First-principles data

Within HSE06, ferroelectric LiNbO3 is found to have a computed widest gap near the Fermi level of 5.128 eV and a computed gap between filled and empty levels of 5.128 eV. Experiment gives it a band gap of 4.2 eV (trigonal, single crystal).

A substitutional tantalum impurity at the hafnium site in Hf2Pd9Sn in P4/mmm, tetragonal (1/4 substitution) was studied in PBEsol, where its substitution energy equals 1.7 eV.